r2SCAN predicts that a regular Si-Si bond with an added F atom near the Si4O5N2/Si(001) interface (within non-crystalline Si4O5N2, 0.1 Å from interface no. 2) (remark: one site in one model; a lower state of another sort isn't counted; its depth differs with its charge; not checked against measurements) has a fluorine binding energy relative to its interstitial position 5.3 Å into the silicon (Fermi energy at the centre of the Si band gap, positive if favourable) of 0.98 eV.